{"compound": "BaSrCaWO6", "space_group": "I-4, no. 82", "method": "MACE-MPA-0 (machine-learned potential)", "remark": "doubtful: the cell and its end members may not have kept one structure", "energy of mixing from Ba2CaWO6 and Sr2CaWO6 in the I4/m structure [meV/atom]": 7.354}